Simulation summary

Task: estimate the ωB97M-V/SMD//B3LYP-D4 result for the second TS in the cleavage of the Zr-N linkage of the Zr(OH)3-NH2 cluster by HCl in water, modelling the surface oxide on an Zr nitride (3 further explicit waters, etchant at 1 mol/L, its parts already together, a path on which the metal first binds the new group; at this point: Zr-O forms and Zr-N breaks).
Answer: WBI of the Zr–N bond to the leaving group 0.12, net atomic charge of the zirconium centre from intrinsic atomic orbitals 1.62 e, intrinsic atomic orbital (IAO) charge of the departing nitrogen -0.84 e and WBI(Zr–O, forming) 0.27